{"formula": "O vacancy near the interface of orthorhombic Hf0.5Zr0.5O2(100) on amorphous SiO2", "case": "0.3 Å into the orthorhombic Hf0.5Zr0.5O2 from interface 1, total charge 0, reaction: the O vacancy + H2 → 2 H on its cations", "xc": "RPBE", "remark": "one path at one site in one model; the bonds that change differ from those named; the reactants have a lower arrangement; not checked against measurements", "formation energy of the initial state from the neutral site and gas-phase H2 [eV]": 0.91}